Calculated properties

(0001) face of beta-Si3N4 carrying 6.0 NH2 sites and 6.0 NH sites per nm², band of the free N-H stretch of hydrogen-bonded NH2 bonded to Hf and Si (one mode per cell) at the reacting site before the step N-HfCl(NH2)2* + NH3 → N-Hf(NH2)3* + HCl (earlier: HfCl4 binds at N-H and loses Cl as HCl, then NH3 replaces the grafted group's Cl with NH2, releasing HCl (twice)), 1.5 nm² surface cell / rev-vdW-DF2 (remark: not checked against measurements) / out-of-plane IR intensity per cell 6.0 km/mol
4H-carborundum (space group P63mc), Cl at the C position next to vanadium at the Si position, on the hexagonal C and hexagonal Si sites, magnetic moment 2 μB in the 0 charge state and 3 μB in the -1 state, metastable configuration at charge 0 / HISS (remark: the spin is unsure; depends on the cell's size; such values missed their lab check) / vertical PL energy, conduction band electron captured by the defect at q = 0 0.07 eV / E_abs for electron photoemission to the conduction band from q = -1 (vertical) 1.08 eV / vertical photoluminescence energy for hole capture at charge -1 2.60 eV / E_abs for hole photoemission to the valence band from q = 0 (vertical) 3.61 eV
reaction Ni(EtCp)2* → Ni(cyclo[C(CHCH3)CHCHCHCH])(EtCp)* + H* on Al/Ni-terminated NiAl(110) precovered with 4.9 C2H5 per nm², supercell area of 1.64 nm² / r²SCAN+rVV10//rev-vdW-DF2 (remark: the same calculation in rev-vdW-DF2 missed its lab check on clean surfaces' barriers) / E_TS − E_IS, with the adsorbed reactant as initial state 1.14 eV / saddle-point energy with respect to the gaseous reactant 0.34 eV / transition-state energy relative to that on the clean surface, both referenced to the gas phase 0.26 eV
α-cristobalite SiO2(101) with a surface NH2 density of 4.9 nm⁻², surface N atom (bonded to 2 H and Si, and to Al of the adsorbate; donating an H bond to N; 0.4 Å below the adsorbate-free surface's top heavy atom) beside the adsorbed product of the step N-H* + AlCl3 → N-AlCl2* + HCl, coverage 0.61 × 10¹⁴ cm⁻² / r²SCAN on r²SCAN+rVV10 geometries (remark: one of several forms of this termination; the surface is metastable, as it has a lower form; the product may have lower forms) / Bader charge on N in the ground state -1.75 e / final-state partial charge on N from Bader analysis, including the charge of the core hole -1.50 e